r²SCAN run on BaPdO3 in P63cm, (11-20) surface finished: surface energy σ = 0.57 J m⁻²
r²SCAN run on V7Fe9Sb8 in F-43m, cubic, (110) surface plane finished: surface energy σ = 1.41 J m⁻²